Computed values

1. 4H-SiC, complex formed by substitutional Mg on the Si site and a C-on-Si antisite defect, 4H polytype, charge -1, spin 1/2, on the quasi-cubic site of Si and the quasi-cubic site of Si, about C1 symmetry, nucleus: C with 4 C at 1.57 to 1.67 Å, part of the defect, 1.57 Å from the atom with the most spin: r²SCAN on HSE06 geometries (remark: in a test radical the isotropic part was over 25% off the all-electron value) isotropic ¹³C hyperfine coupling a -17.3 MHz, axial ¹³C hyperfine coupling b (A∥ = a + 2b) 1.34 MHz
2. C [Fd-3m], Be on C's site next to Sn on C's site, charge +1, spin 1/2, about Cs symmetry, nucleus: C with 3 C at 1.52 to 1.56 Å, 1 Be at 1.70 Å and 1 Sn at 2.25 Å, 3.11 Å from the atom with the most spin, mean of 2 alike: r²SCAN on HSE06 geometries (remark: in a test radical the isotropic part was over 25% off the all-electron value) isotropic ¹³C hyperfine coupling a 23.2 MHz, axial ¹³C hyperfine coupling b (A∥ = a + 2b) 9.30 MHz
3. alpha-Al2O3, complex formed by substitutional Hf on the Al site and substitutional C on the Al site, charge +1, spin 1/2, about C3 symmetry, nucleus: C with 3 O at 1.39 Å, part of the defect and with the most spin: PBEsol on HSE06 geometries (remark: this charge is never the stable one) isotropic ¹³C hyperfine coupling a 450 MHz, axial ¹³C hyperfine coupling b (A∥ = a + 2b) 69.8 MHz, net spin on the atom (in its Voronoi cell) 0.628 electrons
4. baddeleyite (ZrO2), complex formed by substitutional Ga on the Zr site and substitutional C on the O site, charge +2, spin 1/2, on the O site with 3 Zr at a mean 2.09 Å, about C1 symmetry, nucleus: C with 2 O at 1.34 Å, 1 Ga at 1.90 Å and 1 Zr at 2.68 Å, part of the defect and with the most spin: PBEsol on HSE06 geometries isotropic ¹³C hyperfine coupling a 34.8 MHz, axial ¹³C hyperfine coupling b (A∥ = a + 2b) 39.0 MHz, net spin on the atom (in its Voronoi cell) 0.419 electrons
5. InP, complex formed by substitutional Cd on the In site and substitutional C on the P site, charge -1, spin 1/2, about C3v symmetry, nucleus: C with 3 In at 2.23 Å, part of the defect and with the most spin: HSE06 isotropic ¹³C hyperfine coupling a 74.6 MHz, axial ¹³C hyperfine coupling b (A∥ = a + 2b) 52.7 MHz, net spin on the atom (in its Voronoi cell) 0.696 electrons, net s spin on the atom (in its PAW sphere) 0.022 electrons, net p spin on the atom (in its PAW sphere) 0.313 electrons
6. Si2N2O [Cmc21], C on N's site next to C on N's site, charge 0, spin 1, about C1 symmetry, nucleus: C with 3 Si at 1.80 to 1.81 Å, part of the defect, 2.88 Å from the atom with the most spin: DD-PBE0 on HSE06 geometries isotropic ¹³C hyperfine coupling a 32.2 MHz, axial ¹³C hyperfine coupling b (A∥ = a + 2b) 33.8 MHz, net spin on the atom (in its Voronoi cell) 0.806 electrons